Simulation summary

r2SCAN gives C diffusion along the coincidence interface of Rh(111) with N-terminated wurtzite AlN(000-1) (matched at 4:3 surface cells, rotated by 30°, AlN strained by -0.1% and -0.1%) (remark: this method missed its lab check; an idealized interface) a ΔE for moving the solute from its most stable bulk Rh site to the segregation site (negative = downhill) of -0.43 eV.